{"compound": "O vacancy near the interface of HfO2/SiO2 on Si(001)", "system": "in amorphous HfO2, 1.6 Å from the first SiO2/HfO2 interface (interface 2), site coordinated by 3 Hf", "method": "HSE06", "remark": "one site in one model; one charge is only metastable; the glass itself may hold the carrier; the defect moves or rebonds away from this site; this method missed its lab check; includes rebonding", "ε_vert(-1→0) − E_V(Si) [eV]": 0.39, "mass-weighted atomic displacement on charge capture or emission, ΔQ (0/-1) [amu^½ Å]": 17.0}
{"compound": "interstitial H near the interface of SiO2 on Si(001) under 1.5% biaxial tension", "system": "d = 8.2 Å into Si from interface 1, 2-fold Si coordination for q = +1, 1-fold for q = -1", "method": "HSE06", "remark": "one site in one model; a metastable level; this method missed its lab check", "ε_vert(0→+1) − E_V(Si) [eV]": 0.64, "structural relaxation energy after vertical charging, q = 0 to q = +1 [eV]": 0.06, "mass-weighted atomic displacement on charge capture or emission, ΔQ (+1/0) [amu^½ Å]": 1.0}